## tantalum nitride (space group P-62m), nickel interstitial migration
r²SCAN results
remark: not checked against measurements; may not be converged with the cell's size
highest saddle-point energy along the Ni diffusion path relative to bulk Ni: 7.59 eV

## bare Si(100)-p(2×2) with asymmetric dimers, reaction H2O → OH* + H* (dissociative adsorption), cell area 1.18 nm²
transition-state theory on RPBE//r2SCAN+rVV10 results
remark: r2SCAN+rVV10 missed its lab check on barriers; the path was followed in a higher electronic state
log10(k/s⁻¹) from the adsorbed state at 100 °C: 9.8
log10(k/s⁻¹) from the adsorbed state at 200 °C: 10.3
log10(k/s⁻¹) from the adsorbed state at 300 °C: 10.6
log10(k/s⁻¹) from the adsorbed state at 400 °C: 10.9

## GaMe3 adsorbed on GaN(0001), with three Cl for every four top Ga atoms, molecular adsorbate, areal density 0.95 nm⁻²
ωB97M-V//r2SCAN+rVV10 results
remark: not checked against measurements; partly dissociated, with a bond stretched by over 18%; the slab has an unscreened polarization field; at best metastable, as a reacted form is lower in r2SCAN+rVV10; a bond of the surface opens
adsorbate binding energy Eb (more negative = stronger binding): -0.82 eV

## elementary step ZrBr4(ads) + AlH3(ads) → AlH3Br(ads) + ZrBr3(ads) on Al-terminated D0_23 ZrAl3(110)
rev-vdW-DF2 results
remark: this method puts whole depositions too far uphill
reaction energy relative to isolated adsorbed species, without coadsorbate interactions: 0.67 eV

## vitreous La2Si2O7, one Ne atom
PBE0-D3(BJ) on r2SCAN+rVV10 geometries results
remark: not checked against measurements; a learned potential made the glass; in some cells the energy may include a settling of the glass, or the top is approximate, as no saddle converged, or the gas only turns or shifts at the saddle
median percolation barrier for permeation through 5 glass cells, each measured from the free gas: 1.54 eV

## α-quartz silica (space group P3221), substitutional fluorine impurity at the oxygen site neighboring a substitutional tin impurity at the silicon site (FO–SnSi), minimum-energy configuration at every charge state
r²SCAN results
remark: the supercell may bias an open shell's anisotropy; not checked against measurements
minimum principal component of the elastic dipole tensor for q = 0 (positive = expansive): 3.9 eV
intermediate eigenvalue of the elastic dipole tensor in charge state 0 (positive for lattice expansion): 7.5 eV
largest principal value of the elastic dipole tensor in charge state 0 (positive for lattice expansion): 9.8 eV

## luzonite-type Ga0.75Al0.25As, substitutional ruthenium impurity at the aluminum site (RuAl), atomically ordered alloy
r2SCAN with HSE06 band edges results
remark: less sure for a partly filled d or f shell; a charge may not be stable
transition level ε(-1/-2) measured from the VBM: 1.60 eV
transition level ε(-1/-2) measured down from the CBM: 0.08 eV

## AlIr (space group Pm-3m), substitutional sodium impurity at the iridium site (NaIr)
r²SCAN results
QTAIM atomic charge q(Na): 0.72 e
Na magnetic moment: 0 Bohr magnetons
relaxation volume: 3.8 Å³
minimum Na-Al distance: 2.61 Å
minimum Na-Ir distance: 3.00 Å

## amorphous In-Ga-Zn oxide (In:Ga:Zn = 10:1:1), Zn atom (bonded to 3 O; to 4 O without the defect; 3.47 Å from the defect) at an O vacancy with one H 2.6 Å away (charge -1; as H on metal; the missing O was bonded to 3 In; the metals nearest to the vacant site are In at 1.9 Å, In at 2.2 Å, In at 2.3 Å, In at 2.9 Å and Zn at 3.2 Å)
LAK on r2SCAN geometries results
remark: such values missed their lab check; a learned potential made the glass; it may ionize in a larger cell; metals trap two of the electrons, and in HSE06 such forms are almost never as stable as charge +1
⁶⁷Zn quadrupolar coupling constant C_Q: 51.1 MHz

## breakup of surface-bound HCOOH into adsorbed HCO and OH fragments on the (0001) face of ruthenium already carrying 2.9 PF3 per square nanometer, supercell area of 1.02 nm²
harmonic transition-state theory on optB88-vdW//rev-vdW-DF2 results
remark: the same calculation in rev-vdW-DF2 missed its lab check on clean surfaces' barriers
base-10 logarithm of the forward reaction rate constant in s⁻¹ at 200 °C: 8.2
base-10 logarithm of the forward reaction rate constant in s⁻¹ at 300 °C: 8.9
base-10 logarithm of the forward reaction rate constant in s⁻¹ at 400 °C: 9.4
log10 of the reverse rate constant in s⁻¹ at 300 °C, per site at unit coverages: 5.8

## cubic zinc-blende Zn0.67Mg0.33O with Zr substituted on 4.17% of the cation sites and 4.17% of the cation sites left vacant for charge compensation, zero stress, one Zn28Mg16Zr2O48 special quasirandom structure (SQS)
r2SCAN+rVV10 results
unit-cell volume per cation site: 23.43 Å³

## substitutional N on the O site in amorphous In-Ga-O (In:Ga = 1:5), mean over sites, EF = E_CBM, vs. ½N2 and ½O2
HSE06 (relaxed in HSE06) results
remark: a learned potential made the glass; not checked against measurements, and a related check on crystals missed
formation energy of the defect in the +1 charge state: 5.88 eV
formation energy of the defect in the 0 charge state: 4.57 eV
formation energy of the defect in the -1 charge state: 3.41 eV